Simulation summary

## FeIrCo4 in Pmmm
DFT-PBEsol results
remark: not the ground state
lattice constant a: 2.552 Å
lattice constant b: 3.475 Å
lattice constant c: 7.553 Å
density: 11.99 g/cm³
mean distance to the nearest neighbour: 2.461 Å
shortest distance between two atoms: 2.439 Å

## orthorhombic Al₃AsSb₂ in Cmcm
DFT-PBEsol results
volume: 21 Å³ per atom

## trigonal CdPb₂SeTe₂ in P3m1, neutral O in an interstitial position (Oᵢ), vs. pure elements, 24 atoms/cell
rSCAN results
remark: doubtful: it includes the strain energy of another functional's geometry
defect formation energy: -0.9 eV

## tetragonal Rh₆TaV in P4/mmm, Hf-on-Ta substitution (Hf_Ta), on 1 of 4 sublattice sites
r²SCAN+D3(BJ)-ATM results
substitution energy: -0.6 eV

## 1T-silicon ditelluride in P-3m1, Cu-on-Si substitution (Cu_Si), on 1 of 9 sublattice sites
r²SCAN+rVV10 results
lattice constant a: 3.758 Å
lattice constant c: 6.761 Å
mean distance from the doped site to its 6 nearest neighbours: 2.695 Å
change in volume per atom: -1.275 %

## orthorhombic Cr₂MnO₈Ta in Cmmm
DFT-HSE06 results
remark: not the ground state
largest spin moment on one atom: 2.853 μB

## tetragonal CrCu₂Se₄ in P-42m, vanadium-on-Cr substitution, on 1 of 4 sublattice sites
r²SCAN+rVV10 results
lattice constant a: 5.399 Å
lattice constant c: 5.382 Å
mean distance from the doped site to its 4 nearest neighbours: 2.311 Å
change in volume per atom: 0.320 %

## hexagonal CuSnZr(11-20) surface in P6₃mc, film 6.6 angstroms in thickness
HISS results
work function: 4.2 eV